W2Nb2Se3STe4 (P3m1) / optB88-vdW (remark: doubtful: it includes the strain energy of another functional's geometry) / enthalpy of mixing ΔH_mix from the P3m1 end members WNbS2Te2 and WNbSe2Te2 6.350 meV atom⁻¹